At the DFT-PBEsol level, ordered KCl0.8I0.2 in R-3m (1 GPa) shows a lowest zone-centre optic mode frequency (negative when imaginary) of 42.74 cm-1, a ⟨ε∞⟩ of 2.603, a direction-averaged n(0) of 1.613 and a birefringence (ne − no) of -0.015. According to DFT-PBEsol, alpha-LiGaO2 has a lowest zone-centre optic mode frequency (negative when imaginary) of 214.0 cm-1.